Calculated properties

Compound  Case  Functional  Core-level Rh 3d5/2 binding energy (from the Fermi level, calibrated to one measured line) [eV]  Core-level Rh 3d5/2 binding-energy shift (relative to the substrate's own line) [eV]  Initial-state part of the Rh 3d5/2 shift (relative to the substrate's own line) [eV]  Final-state (screening) part of the Rh 3d5/2 shift (relative to the substrate's own line) [eV]
clean (111) surface of rhodium  surface Rh atom (bonded to 9 Rh, and to N of the adsorbate; 0.1 Å above the adsorbate-free surface's top heavy atom; one of 3 alike) beside intact adsorbed NH, coverage 1.01 per nm²  r2SCAN ΔSCF on r2SCAN+rVV10 geometries  307.14  -0.08  -0.22  0.14